Simulation summary

When a polar o-phase (Pca21) Hf0.5Zr0.5O2 (011) film with 8 layers of metal ions and vacuum on both sides (P ∥ c, alt. Hf/Zr planes, O swapped for NH on both sides, 3 per side per 37 Å²) is calculated with r2SCAN on r2SCAN+rVV10 geometries (remark: not checked against measurements; it may have no barrier to the lower form; sensitive to the arrangement of H; only metastable), the vacuum level at the polarization's positive face minus that at its negative face is -0.63 eV.

We ran LDA on r2SCAN+rVV10 geometries on a free-standing (011) film of 5 cation layers cut from polar orthorhombic (Pmn21) HfO2 (indexed on a 3.4 × 5.1 × 3.8 Å cell, at +1.5% biaxial strain, bare) (remark: not checked against measurements; it may have no barrier to the lower form; only metastable) and found that its vacuum level at the polarization's positive face minus that at its negative face is 0.00 eV.

When a polar o-phase (Pca21) ZrO2 (101) film with 7 layers of metal ions and vacuum on both sides (uncapped clean surfaces, c-axis polar) is calculated with r2SCAN+rVV10 (remark: not checked against measurements; it may have no barrier to the lower form; only metastable), the vacuum level at the polarization's positive face minus that at its negative face is -1.80 eV.

We ran PBEsol on r2SCAN+rVV10 geometries on a (0001) slab in vacuum with 6 cation layers cleaved from bulk wurtzite GaN (space group P6_3mc) (2×2 lateral supercell (A = 35 Å²), Cl⁻ anions added on the positive polar face and H⁺ cations on the negative one, 2 per face) (remark: not checked against measurements; unsure, as the film's gap is nearly or fully closed in r2SCAN+rVV10; sensitive to the arrangement of H) and found that its vacuum level at the polarization's positive face minus that at its negative face is -0.96 eV.